DFT results

- TbCu4Hg intermetallic (F-43m, #216): linear response in r²SCAN electron-phonon coupling strength 0.33